formula	case	theory	remark	BDE at 0 K [eV]
gas-phase dissociation PMe2(OtBu) → PMe2 + OtBu	-	r2SCAN-D4//ωB97X-D3(BJ)	not checked against measurements	3.37
gas-phase dissociation GeHMe3 → GeMe3 + H	-	B2GP-PLYP-D3(BJ)//ωB97X-D3(BJ)	not checked against measurements	3.57
AlH(OH) + OH dissociation channel of the isolated AlH(OH)$_2$ molecule	-	PBE0-D3(BJ)//ωB97X-D3(BJ)	not checked against measurements	5.29
H atom loss from gaseous OsH$_2$ to form OsH	-	r2SCAN-D4//ωB97X-D3(BJ)	not checked against measurements	3.02
TaCl$_3$ + NH$_2$ dissociation channel of the isolated TaCl$_3$(NH$_2$) molecule	-	CCSD(T)//ωB97X-D3(BJ)	not checked against measurements; a ground state's spin is unsure	4.00
H atom loss from gaseous GaH(NH$_2$) to form Ga(NH$_2$)	-	PBE0-D3(BJ)//ωB97X-D3(BJ)	not checked against measurements	1.30
the gas-phase dissociation ZnCl(OAc) → Zn(OAc) + Cl	-	r2SCAN-D4//ωB97X-D3(BJ)	not checked against measurements	4.40
gas-phase dissociation GaMe3(OMe2) → GaMe2(OMe2) + CH3	-	ωB97M-V//ωB97X-D3(BJ)	not checked against measurements	3.35
gas-phase dissociation 4-NCC6H4NH2 → C7H4N (SMILES N#Cc1cc[c]cc1) + NH2	parent molecule: 4-aminobenzonitrile	ωB97M-V//ωB97X-D3(BJ)	not checked against measurements	4.59
O atom loss from gaseous OsO$_3$F$_2$ to form OsO$_2$F$_2$	-	ωB97M-V//ωB97X-D3(BJ)	not checked against measurements; far from the other functionals	3.04
H atom loss from gaseous SbHF to form SbF	-	r2SCAN-D4//ωB97X-D3(BJ)	not checked against measurements	2.53
the gas-phase dissociation BH2(OtBu) → BH(OtBu) + H	-	ωB97M-V//ωB97X-D3(BJ)	not checked against measurements	4.43